DFT results

compound & space group & case & theory & remark & result \\
\hline
initially clean Si(100)-p(2×2) with buckled dimers after adsorption of 10.2 S atoms per nm² & - & lateral cell area of 1.18 nm² & r2SCAN+rVV10 & a rebuilt layer, which a real surface needn't reach & mean atoms-in-molecules (AIM) charge by Bader partitioning for added S with Si coordination number 2 -1.32 e; d_S-Si (avg.), added S bound to 2 Si 2.152 Å \\
rutile SnO2 & - & H–Ga complex (H_i–Ga_Sn), charge +1, spin 1/2, about C1 symmetry, nucleus: O with 2 Sn at 2.18 Å, 1 Ga at 2.25 Å and 1 H at 2.45 Å, with the most spin & PBEsol on HSE06 geometries & - & ¹⁷O A_iso -16.8 MHz; ¹⁷O anisotropic hfi parameter (A∥ − a)/2 -63.8 MHz; ¹⁷O NQCC -2.92 MHz; site spin magnetisation (Voronoi-cell integration) 0.451 electrons \\
clean Ru(0001) surface & - & band of the antisymmetric C-H stretch of CH3 bonded to three Ru (2 modes per cell) at the reacting site after the step SiMe3* → SiMe2* + Me* (earlier: SiMe3(NMe2) dissociates at its bond to NMe2), lateral cell size 1.0 nm² & PBEsol & the product may have lower forms & avg. bond length (stretching bonds) 1.133 Å \\
reaction MoH2Cp2(g) + 5 O2(g) → Mo(s) + 10 CO(g) + 6 H2(g) & - & - & rev-vdW-DF2 & this method missed its lab check, putting depositions too far uphill & ΔE_rxn (electronic) -8.53 eV; Gibbs free energy change at 200 °C for gaseous reactants and products each at 1 bar -16.91 eV; Gibbs free energy change at 300 °C for gaseous reactants and products each at 1 bar -18.38 eV; Gibbs free energy change at 400 °C for gaseous reactants and products each at 1 bar -19.85 eV \\
HfO2 & - & oxygen recoil atom, monoclinic (baddeleyite), β = 99° with a < b < c, 3-coordinated by Hf, N = 192, T = 0 K, recoil direction d = [1 -0.98 0.34], 17° from the direction to a bonded neighbour, 0.6 Å miss distance from the Hf atom 2.0 Å ahead, one trajectory, recoil energy 42.8 eV & RPBE on r2SCAN geometries & not checked against measurements & stored energy E_stored of the displacement damage after structural relaxation 4.89 eV \\
a-InZnO (In:Zn = 1:1) & - & In atom (bonded to 5 O and 1 H; to 6 O without the defect; 2.00 Å from the defect) at an O vacancy holding one H (charge +1; as H on metal; the missing O was bonded to 1 In and 3 Zn; nearest metals Zn at 2.0 Å, In at 2.2 Å, Zn at 2.3 Å, In at 3.0 Å and Zn at 3.1 Å) & HSE06 on r2SCAN geometries & such values missed their lab check, which had only other elements; a learned potential made the glass; includes a lasting rearrangement of the glass & ¹¹⁵In quadrupolar coupling constant C_Q -140 MHz \\
amorphous SiO2 on amorphous InGaZnO4 & - & added O atom (bonded to 1 O at 1.41 Å, 1 Zn at 2.01 Å and 1 In at 2.33 Å; 6.2 Å into the amorphous InGaZnO4 from the interface) at interstitial O (charge +2; 6.2 Å into the amorphous InGaZnO4 from the interface) in a stack & PBEsol ΔSCF on HSE06 geometries & atoms' shifts narrowly missed their lab check; one small model of the interface; includes a wider rearrangement of the stack; an unsure alignment; atoms move off their sites & O 1s XPS peak shift toward higher binding energy from the average position inside the amorphous InGaZnO4 before the defect is introduced 2.01 eV; initial-state contribution to the O 1s core-level shift relative to the mean line position inside defect-free amorphous InGaZnO4 1.96 eV; O 1s final-state shift, referenced to the mean peak position in the interior of the pristine amorphous InGaZnO4 0.05 eV \\
Ga3AlP4 & P-43m & substitutional Au on the Ga site, ordered phase of the alloy & r2SCAN & this charge state isn't settled & nearest-neighbour Au–P distance, charge state +1 2.43 Å; Au dopant offset from the lattice site at q = +1 0.01 Å; nearest-neighbour Au–P distance, charge state 0 2.39 Å; Au dopant offset from the lattice site at q = 0 0.15 Å \\